Calculated properties

HSE06 on r2SCAN geometries predicts that the recoil ejection of Ga from the surface of reconstructed bare β-Ga2O3(010) (recoil of an Ga lying 0.29 Å below the topmost atom (4 Ga-O bonds to the surface) at 50° to the outward normal, random open azimuth, 1.37 nm² supercell at 0 K) (remark: not checked against measurements) has an energy to remove a neutral Ga atom to infinity without relaxation of 11.26 eV.

PBEsol on r2SCAN geometries predicts that the recoil ejection of H from the surface of Si(111), with one H on each top Si atom, then modified (added HF: 5.2 per nm²) (kick along the outward normal to the H atom, which has 1 H-Si bond to the surface and lies 1.44 Å below the highest atom, 1.15 nm² cell at 0 K) (remark: the same calculation in r2SCAN missed its lab check on differences between elements' cohesive energies) has an energy to remove a neutral H atom to infinity without relaxation of 3.75 eV.

r2SCAN+rVV10 on r2SCAN geometries predicts that the recoil ejection of N from the surface of β-Si3N4(0001) with 6.0 NH2 and 6.0 NH per nm² (kick along the outward normal to the N atom, which has 3 N-Si bonds to the surface and lies 2.10 Å below the highest atom, 1.50 nm² cell at 0 K) (remark: not checked against measurements) has an energy to remove a neutral N atom to infinity without relaxation of 11.67 eV.

r²SCAN gives the recoil ejection of Hf from the surface of hydroxylated monoclinic-HfO2(001) slab with 7.6 nm⁻² bridging OH (Hf recoil perpendicular to and away from the surface, site 1.70 Å below the outermost atom, 6 Hf–O surface bonds, cell area 1.06 nm², 0 K) (remark: not checked against measurements) an energy to remove a neutral Hf atom to infinity without relaxation of 24.68 eV.

r²SCAN predicts that the recoil ejection of AlCl from the surface of Cl-modified Al(111) (10.9 Cl nm⁻² added to the bare surface) (kick along the outward normal to the group fragment of 1 Al and 1 Cl as a whole with ligands that it shared with its neighbours, which has 7 Al-Al and 1 Cl-Al bonds to the surface and whose Al lies 5.66 Å below the highest atom, 0.83 nm² cell at 0 K) (remark: this method missed its lab check on differences between elements' cohesive energies) has a frozen-atom removal energy (to take neutral fragment of 1 Al and 1 Cl far away with every atom frozen) of 2.52 eV.

r²SCAN predicts that the recoil ejection of H2O from the surface of initially bare amorphous InGaZnO4 surface modified by 6.0 added HCl per nm² (whole H2O group kicked along the outward surface normal, 1 O–Ga bond to the surface, group's O atom 1.87 Å below the topmost atom, 1.16 nm² cell, 0 K) (remark: not checked against measurements; a learned potential made the glass) has an energy required to fully detach neutral H2O without re-optimisation of either fragment of 2.74 eV.

r²SCAN gives the recoil ejection of HCl from the surface of a-SiO2 with OH (reconstructed) + 0.7 HCl nm⁻² (0 K, 1.45 nm² cell, kick of HCl as one unit along the outward surface normal, not covalently bound, Cl 0.22 Å beneath the topmost atom) (remark: not checked against measurements; a learned potential made the glass) an energy required to fully detach neutral HCl without re-optimisation of either fragment of 0.49 eV.

r²SCAN gives the recoil ejection of Br from the surface of initially bare Cu(110), then modified (added Br: 5.6 per nm²) (kick along the outward normal to the Br atom, which has 2 Br-Cu bonds to the surface and is outermost, 0.72 nm² cell at 0 K) (remark: this method missed its lab check on differences between elements' cohesive energies) an energy to remove a neutral Br atom to infinity without relaxation of 3.37 eV.

PBEsol on r2SCAN geometries gives the recoil ejection of F from the surface of initially bare Mo(110), then modified (added F: 1.2 per nm²) (kick along the outward normal to the F atom, which has 3 F-Mo bonds to the surface and is outermost, 0.84 nm² cell at 0 K) (remark: the same calculation in r2SCAN missed its lab check on differences between elements' cohesive energies) an energy to remove a neutral F atom to infinity without relaxation of 5.51 eV.

PBEsol on r2SCAN geometries predicts that the recoil ejection of GeBr from the surface of pristine Ge(100) in the p(2×2) buckled-dimer reconstruction after an uptake of 0.8 HBr nm⁻² (whole GeBr group kicked along the outward surface normal, 3 Ge–Ge bonds to the surface, group's Ge atom 2.23 Å below the topmost atom, 1.28 nm² cell, 0 K) (remark: the same calculation in r2SCAN missed its lab check on differences between elements' cohesive energies) has an energy required to fully detach neutral GeBr without re-optimisation of either fragment of 4.89 eV.

r2SCAN+rVV10 on r2SCAN geometries gives the recoil ejection of F from the surface of initially bare MgO(100), with O replaced by 2 F at 2.8 per nm² (F recoil perpendicular to and away from the surface, site 2.01 Å below the outermost atom, 4 F–Mg surface bonds, cell area 1.41 nm², 0 K) (remark: not checked against measurements) an energy to remove a neutral F atom to infinity without relaxation of 7.82 eV.

PBEsol on r2SCAN geometries predicts that the recoil ejection of H from the surface of hydroxylated alpha-Al2O3(0001) (15.3 bridging OH/nm²) (H knocked outward at 0° to the surface normal, no atom higher, 1 H-O bond to the substrate, 1.37 nm² supercell at 0 K) (remark: not checked against measurements) has an energy to remove a neutral H atom to infinity without relaxation of 5.23 eV.

r²SCAN gives the recoil ejection of O from the surface of O-modified Ru(0001) (15.9 O nm⁻² added to the bare surface) (momentum imparted along the outward normal to the topmost atom, O, held to the surface by 3 O-Ru bonds, 0.76 nm² surface cell at 0 K) (remark: this method missed its lab check on differences between elements' cohesive energies) an energy to remove a neutral O atom to infinity without relaxation of 4.60 eV.